First-principles data

Q: What does r2SCAN+rVV10 on rescaled rev-vdW-DF2 geometries give for atomic carbon adsorbed on the Co–Si-terminated (100) surface of CoSi (1.3 C/nm², most stable site) (remark: the same calculation in rev-vdW-DF2 missed its lab check on pure metals; the slab may have a lower magnetic state; the clean slab may be magnetic)?
A: The adsorption energy (C taken from gaseous CH4 minus 2 H2, negative if exothermic) is 2.89 eV.

Task: estimate the LDA result for La-substituted polar orthorhombic Hf0.5Zr0.5O2 with La on 6.25% of cation sites and 1.56% of the O sites vacant to compensate it ((001) film biaxially strained by -3%, one Hf15Zr15La2O63 SQS, P reversal in 32 f.u., lowest path found, path unconstrained) (remark: not checked against measurements; the path passes a structure below both polar states).
Answer: switching barrier 24.1 meV per formula unit

Task: estimate the r2SCAN+rVV10 result for TiI4-adsorbed hydroxylated m-ZrO2 (-111) surface, 4.5 bridging OH groups/nm² (not dissociated, surface concentration 0.75E14 cm-2) (remark: not checked against measurements; a bond of the surface opens).
Answer: adsorption energy (negative if bound) -2.62 eV

Task: estimate the HSE06 ΔSCF on r2SCAN geometries result for F on O's site next to a vacancy of Ga in β-Ga2O3 in C2/m (charge -2, on the Ga site with 4 O at 1.84 to 1.87 Å, the Ga site with 4 O at 1.84 to 1.87 Å, the Ga site with 4 O at 1.84 to 1.87 Å and the O site with 3 Ga at 1.84 to 1.94 Å, atom: Ga with 6 O at 1.92 to 2.04 Å, part of the defect) (remark: such values missed their lab check, which had only other elements).
Answer: core-level Ga 2p binding-energy shift (relative to the mean over Ga's sites in the perfect crystal) -0.83 eV

Q: What does r2SCAN+rVV10 give for m-phase HfO2 (P21/c) with a silicon content of 6.25% of all cations (in-plane cell vectors of the polar phase's (001) plane scaled by 0% biaxial strain, own orientation of lowest energy, one special quasi-random Hf30Si2O64 cell)?
A: The effective coordination number of Si is 4.7, the mean bond length of Si is 1.739 Å, the effective coordination number of Hf is 6.5, the mean bond length of Hf is 2.106 Å, the effective coordination number of O is 3.1 and the mean bond length of O is 2.064 Å.

Q: What does HISS give for B on Si's site in alpha-quartz SiO2 in P3221 (net spin 1 μB at charge 0 and 0 μB at charge -1) (remark: such values missed their lab check)?
A: The vertical emission energy if radiative (electron capture at charge 0) is 3.63 eV, the vertical photoionization energy (electron release from charge -1) is 7.95 eV, the vertical emission energy if radiative (hole capture at charge -1) is 1.02 eV and the vertical photoionization energy (hole release from charge 0) is 5.34 eV.

Q: What does r2SCAN+rVV10//rev-vdW-DF2 give for the (211) surface of Al3Ti in I4/mmm (outer planes as cut: Al/Al/Al/Ti at depths of 0.0/0.4/0.8/1.3 Å, axes: 3.8 × 3.8 × 8.6 Å) (remark: not checked against measurements)?
A: The surface energy (at mid-range chemical potentials) is 1.9 J/m².

Q: What does LAK on r2SCAN geometries give for an O atom (bonded to 2 In and 1 Ga; 3.55 Å from the defect) at interstitial H (charge -1; as H on metal; nearest metals Zn at 1.6 Å, Zn at 1.9 Å, Zn at 2.6 Å, Ga at 2.8 Å and Zn at 3.2 Å) in amorphous 1:1:2 indium-gallium-zinc oxide (remark: such values missed their lab check; a learned potential made the glass; usually not the lowest form at this charge)?
A: The quadrupole coupling C_Q of ¹⁷O is 5.24 MHz.

Task: estimate the HSE06 result for the V_C–Ge_Si center in 4H-SiC (4H polytype, charge -1, spin 1/2, on the hexagonal site of C and the hexagonal site of Si, about C1 symmetry, nucleus: Si with 4 C at 1.88 to 1.90 Å, 3.09 Å from the atom with the most spin).
Answer: net spin on the atom (in its Voronoi cell) 0.023 electrons, net s spin on the atom (in its PAW sphere) 0.004 electrons, net p spin on the atom (in its PAW sphere) 0.008 electrons and net d spin on the atom (in its PAW sphere) 0.003 electrons

Task: estimate the r2SCAN with semicore states result for an O atom (bonded to 3 In at 2.01 to 2.12 Å) in amorphous In2O3 (defect-free, quenched sample 4) (remark: such values missed their lab check; a learned potential made the glass).
Answer: quadrupole coupling C_Q of ¹⁷O 4.05 MHz

Q: What does RPBE give for a 2-atom Cu cluster on Cu(111) (lowest form found, unreacted with the surface) (remark: the same calculation in r2SCAN+rVV10 missed its lab check)?
A: The binding energy per atom against isolated adatoms (positive if bound) is 0.07 eV, the energy to detach one atom as an isolated adatom is 0.14 eV, the energy per atom relative to the bulk metal is 0.63 eV and the binding energy per atom against free atoms (positive if bound) is 2.41 eV.

Q: What does r2SCAN give for Ti-for-Al substitution at the Σ5 (310)[001] symmetric tilt grain boundary in RhAl of CsCl type (on an Al site at a distance of 1.9 Å from the grain boundary plane, 1 solute atom per 0.84 nm² of boundary) (remark: not checked against measurements)?
A: The segregation energy from a substitutional site in bulk RhAl (negative if bound) is -0.39 eV.

Task: estimate the DLPNO-CCSD(T)/CBS//B3LYP-D4 plus ωB97M-V/SMD solvation result for the cleavage of the Si–F bond by water, assisted by HF, in the Si(SiH3)3–F cluster model of halogen-etched silicon in aqueous solution (3 additional explicit water molecules, 1 M etchant, direct pathway without an adduct, not the lowest path found) (remark: this method missed its lab check).
Answer: Gibbs energy barrier at 25 °C (largest rise from the reactants or any minimum reached first) 98.2 kJ/mol

Q: What does rev-vdW-DF2//r2SCAN+rVV10 give for the reaction Si (adatom) + In (top layer) → Si (top layer) + In (adatom) (an adatom's exchange into the top layer) on unpassivated clean InP(110) surface (1.47 nm² simulation cell) (remark: not checked against measurements)?
A: The reaction energy is -1.41 eV.

Task: estimate the r2SCAN result for Be-doped wurtzite Al0.75Sc0.25N with 18.8% cation substitution and compensating N vacancies on 6.25% of N sites (σ = 0, monodomain, single SQS configuration, Al27Sc12Be9N45) (remark: the same calculation in r2SCAN+rVV10 missed its lab check).
Answer: piezoelectric constant d33 26.5 pm/V, piezoelectric constant d31 -9.5 pm/V, piezoelectric constant d15 -1.0 pm/V and piezoelectric constant d33,f of a clamped film (along c) 14.00 pm/V

Q: What does BEEF-vdW on rescaled rev-vdW-DF2 geometries give for a single antimony atom substituted into the titanium lattice 2.2 Å beneath the (0001) face (remark: the same calculation in rev-vdW-DF2 missed its lab check on pure metals; magnetic, but relaxed without spin; reference state: magnetic, but relaxed without spin)?
A: The segregation energy (from the like site 4.5 Å deep, negative if this site is favored) is 0.41 eV.

Task: estimate the ωB97M-V//ωB97X-D3(BJ) result for gas-phase bond cleavage in WOCl2⁻ yielding WCl2 + O⁻ (remark: not checked against measurements; a ground state's spin is unsure).
Answer: dissociation energy at 0 K 8.13 eV

Task: estimate the HSE06 (partly with r2SCAN force constants) + T-matrix and Boltzmann transport result for S_P in InP (indium phosphide) (charge state +1, free-carrier scattering neglected, defect concentration 1 × 10²⁰ cm⁻³) (remark: the same calculation in r2SCAN missed its lab check on dopants that give free carriers; the defect's scattering is probably a little low).
Answer: lattice thermal conductivity at 300 K (free paths limited by boundaries to 20 nm) 4.72 W/(m K), lattice thermal conductivity at 300 K (free paths limited by boundaries to 100 nm) 12.4 W/(m K) and lattice thermal conductivity at 300 K (free paths limited by boundaries to 1000 nm) 29.5 W/(m K)

Q: What does r2SCAN on r2SCAN+rVV10 geometries give for an O atom (in MoO2; bonded to Mo) of the adsorbed product of the step MoO2Cl* → MoO2* + Cl* (earlier: MoO2Cl2 dissociates at its bond to Cl) on clean Ru(0001) (at a coverage of 0.99/nm²) (remark: the product may have lower forms)?
A: The Bader charge of O (ground state) is -0.85 e, the Bader charge of O (with the core hole, counting its charge) is -0.61 e and the adsorbate's gain of Bader electrons with the core hole (which overstates the charge transfer) is 0.95.

Q: What does r2SCAN ΔSCF on r2SCAN+rVV10 geometries give for a C atom (bonded to 3 H and N, and to Ru of the surface; one of 2 alike) of intact adsorbed Sn(NMe2)4 on bare RuAl(110) (coverage 1.00 per nm²) (remark: its lab check passed, but had no case like this; partly dissociated, with a bond stretched by over 18%; at best metastable, as a reacted form is lower)?
A: The core-level C 1s binding energy (from the Fermi level, calibrated to one measured line) is 285.22 eV.

Q: What does binary-encounter-Bethe (BEB) theory on Hartree-Fock orbitals with an ωB97M-V threshold give for gaseous ZnH(SiMe3) (name: hydrido(trimethylsilyl)zinc) (remark: not checked against measurements)?
A: The total electron-impact ionization cross section at 10 eV is 0.353 Å², the total electron-impact ionization cross section at 12 eV is 0.936 Å², the total electron-impact ionization cross section at 15 eV is 2.54 Å², the total electron-impact ionization cross section at 20 eV is 6.24 Å², the total electron-impact ionization cross section at 30 eV is 11.2 Å² and the total electron-impact ionization cross section at 50 eV is 15.0 Å².

Q: What does rev-vdW-DF2 give for SiSiSi on Mo(321) (remark: this method missed its lab check; an adsorbate's atoms are at most weakly bonded to each other)?
A: The formation energy (against SiH4(g) and H2(g)) is -5.14 eV.

Q: What does harmonic transition-state theory on RPBE//rev-vdW-DF2 give for SiBr3Cl_ads → SiBr2Cl_ads + Br_ads on silicon-terminated NbSi2(10-12)?
A: The log10 of the backward rate constant in s⁻¹ (300 °C, per site at unit coverages) is -0.6 and the log10 of the reaction probability per collision from the gas (300 °C) is -11.9.

Q: What does HSE06 on r2SCAN+rVV10 geometries give for polar orthorhombic HfO2 (space group Pca2₁) (film orientation (001), biaxial strain -3%, switching mode uniform, path with polar and spacer layers exchanged) (remark: not checked against measurements)?
A: The switching barrier is 83.0 meV per formula unit.